- monoclinic gallium oxide, vacancy–Sn defect pair (V_{Ga}–Sn_{Ga}), charge 0, spin 1, on the Ga site with 4 O at a mean 1.84 Å and the Ga site with 4 O at a mean 1.84 Å, about C2h symmetry, nucleus: Sn with 6 O at 2.03 to 2.06 Å, part of the defect, 3.68 Å from the atom with the most spin: HSE06 (remark: the isotropic part lacks core polarization) principal ¹¹⁹Sn hyperfine coupling constant of smallest magnitude 2.09 MHz, principal ¹¹⁹Sn hyperfine coupling constant of intermediate magnitude 3.70 MHz, principal ¹¹⁹Sn hyperfine coupling constant of largest magnitude 4.02 MHz